Simulation summary

| compound | system | method | result |
|---|---|---|---|
| zinc cluster containing 4 atoms, supported on cobalt(0001) | most stable of the structures adsorbed flat | RPBE | min. d(Zn–Zn), intracluster 2.69 angstrom; nearest-neighbor distance to a surface Co atom 2.47 angstrom; cluster net charge from Bader analysis 0.39 e; net spin magnetization of the cluster by Hirshfeld partitioning 0.0 μ_B; adhesion energy of the cluster to the support, without cluster relaxation energy (positive = attractive) 3.98 eV |
| cluster of 2 Zn atoms on W(110) precovered with 0.5 ML of O at threefold sites in a (2×1) pattern | most stable of the structures adsorbed flat | r²SCAN+rVV10 | min. d(Zn–Zn), intracluster 2.61 angstrom; nearest-neighbor distance to a surface O atom 2.65 angstrom; cluster net charge from Bader analysis 0.28 e; net spin magnetization of the cluster by Hirshfeld partitioning 0.0 μ_B; adhesion energy of the cluster to the support, without cluster relaxation energy (positive = attractive) 2.61 eV |